DFT results

1. Li3PSe4 (Pmn21), -2.4% biaxial strain in the (010) plane, other dimensions held: HISS theoretical E_gap 3.35 eV
2. Ta6CrOsRu4 (Immm, No. 71), under 3 GPa pressure: r2SCAN+SOC theoretical E_gap 0.00 eV
3. Ti2Ni4ZnAl (P-3m1), -3.6% uniaxial strain along [1-100], other dimensions held: HSE06 theoretical E_gap 0.00 eV
4. In4Ga4Se7Te (P3m1): r2SCAN+D3(BJ) theoretical E_gap 0.69 eV
5. Ti2Se (P63/mmc), on the lattice of Hf2Se: HSEsol theoretical E_gap 0.00 eV
6. GaAlBP3 (Imm2, No. 44), lattice fixed to that of InAlBP3: HSE06 theoretical E_gap 1.80 eV
7. Ag2GeS2Te (Imm2), +4.5% shear strain between [001] and [100]: PBE0-1/3 theoretical E_gap 2.26 eV
8. Mo4AlSn (I422): HSE06 theoretical E_gap 0.00 eV